First-principles data

1. amorphous SiO2 with 4.1 OH per nm², dicarbonyl(cyclopentadienyl)(ethyl)ruthenium adsorbed on a full inhibitor layer of (dimethylamino)trimethylsilane (bound by SiMe3(NMe2) + H* → SiC3H9* + C2H7N; 2.8 per nm²), 1.45 nm² cell: transition-state theory on optB88-vdW//r2SCAN+rVV10 (remark: not checked against measurements; one patch of a glass that a learned potential made; the slab has a lower form; with estimated vibrations) log10(k_des/s⁻¹) for molecular desorption at 150 °C 9.3, log10(k_des/s⁻¹) for molecular desorption at 250 °C 11.0, log10(k_des/s⁻¹) for molecular desorption at 350 °C 12.1